When perovskite-type KNbO₃ (epitaxial (111) film at 0% misfit strain, monoclinic Cm) is calculated with r²SCAN+rVV10 (remark: not checked against measurements; functionals give different space groups), the calculated electronic band gap is 2.57 eV.
When the Cl interstitial at a ⟨100⟩ edge dislocation in molybdenum (Im3̄m, no. 229) (slip vector ⟨100⟩ on (011), line sense along ⟨011⟩, one defect per 8.9 Å of dislocation length) is calculated with RPBE on PBEsol geometries (remark: the same calculation in r2SCAN missed its lab check in other metals), the binding energy to the dislocation (positive = attractive) is 6.12 eV.
We ran optB88-vdW//rev-vdW-DF2 on the reaction chd* → cyclo[CH2CHCHCHCHCH]* + H* on Ir(111) precovered with 6.8 Cl per nm² (1.03 nm² cell, chd: 1,3-cyclohexadiene) (remark: the same calculation in rev-vdW-DF2 missed its lab check on clean surfaces' barriers; the barrier may be too high, as the path starts above the reactants' lowest state; the layer rearranges into a higher form than its reference, and a lower one may exist; any barrier to entering the layer is left out) and found that its transition-state energy relative to the gas-phase reactant is -0.54 eV.
We ran HSE06 on r²SCAN geometries on an O atom (bonded to 2 In, 1 Ga and 1 Zn; 3.12 Å from the defect) at an O vacancy holding one H (charge +1; as H on metal; the missing O was bonded to 2 Ga and 1 Zn; nearest metals Ga at 1.7 Å, Zn at 2.2 Å, Ga at 2.9 Å, Ga at 3.0 Å and Zn at 3.3 Å) in amorphous 1:2:1 indium-gallium-zinc oxide (remark: such values missed their lab check; a learned potential made the glass; includes a lasting rearrangement of the glass) and found that its ¹⁷O NMR quadrupolar coupling parameter C_Q is 4.95 MHz.
When a Zn atom (bonded to 4 O; 3.81 Å from the defect) at interstitial H (charge -1; as H on metal; nearest metals Zn at 1.6 Å, Zn at 1.7 Å, In at 3.1 Å, In at 3.4 Å and Zn at 3.4 Å) in amorphous In-Ga-Zn oxide (In:Ga:Zn = 5:1:6) is calculated with r²SCAN (remark: not checked against measurements; a learned potential made the glass; usually not the lowest form at this charge; includes a lasting rearrangement of the glass; without the cell's charged background, about 0.2 eV higher per unit of positive charge; with the core hole its sign may differ), the Zn 1s binding energy shift in the initial-state approximation, relative to the Zn mean in the pristine film is 0.36 eV and the initial-state Zn 1s core-level binding energy shift relative to the same atom in the defect-free structure is 0.13 eV.
When the reaction O-H* + SnCl4 → O-SnCl3* + HCl (first ligand exchange) on amorphous InGaZnO4 with 6.9 OH per nm² (1.16 nm² cell) is calculated with rev-vdW-DF2//r²SCAN+rVV10 (remark: not checked against measurements; one patch of a glass that a learned potential made), the reactant adsorption energy (negative if bound) is -1.69 eV.
When a substitutional F impurity at the P site in cubic boron phosphide (net charge -1 e, 1 unpaired e⁻, F relaxed away from the ideal site, free-carrier scattering not included) is calculated with PBEsol (partly with r²SCAN force constants) + T-matrix and Boltzmann transport (remark: the same calculation in r2SCAN missed its lab check on dopants that give free carriers; leaves out scattering by the defect's spin or reorientation; from a small supercell, whose images affect the defect strongly), the critical defect density n_c for a 10% loss of lattice thermal conductivity (LTC) at 300 K is 1.4e+18 cm^-3 and the critical defect density n_c for a 50% loss of lattice thermal conductivity (LTC) at 300 K is 2.3e+19 cm^-3.
We ran r²SCAN+rVV10 on the reaction Si-Si + H2S → Si-SH + H-Si of one molecule with one Si-Si bond in hydrogenated amorphous silicon (a-Si:H) containing 10% hydrogen (H₁₂Si₁₀₈ supercell) (at one 2.36 Å bond picked as typical, with the attacked Si bonded to 4 Si, and the leaving Si to 4 Si at angles of 88°, 102° and 111° to the bond, in the product) (remark: a learned potential made the glass; other bonds change too) and found that its partial charge of the attacked silicon from Bader analysis is 0.22 e, its Bader effective charge of the departing Si atom is 0.45 e, its atoms-in-molecules (AIM) net charge of the molecule's sulfur is -0.58 e and its transferred-H Bader charge is -0.64 e.